First-principles data

Formula	Space group	System	Theory	Remark	Result
Rh	Fm-3m	free-standing 1.14 nm thick (100) film, 6 atomic layers, with 6.9 Cl atoms/nm² adsorbed in an ordered layer on the top face	PBEsol on rescaled r²SCAN geometries	this method missed its lab check on elements' work functions	work function Φ averaged over both faces 5.00 eV
S-adsorbed Ru(10$\bar{1}$0) (θ = 4.4 S/nm², initially adsorbate-free surface)	-	simulation cell with a 0.92 nm² cross-section parallel to the surface	r²SCAN+rVV10	r2SCAN+rVV10's magnetism here may be an artefact; this method missed its lab check on level shifts	work function 4.86 eV; work-function difference, modified minus unmodified surface 0.00 eV
an adlayer of NO on Al-terminated D023-ZrAl3(110)	-	1.47 nm² cell	rev-vdW-DF2	the surface itself rearranges; at best metastable in rev-vdW-DF2; lies above a mixture of thinner and denser layers in rev-vdW-DF2	φ (coverage 6.8 nm⁻²) 5.14 eV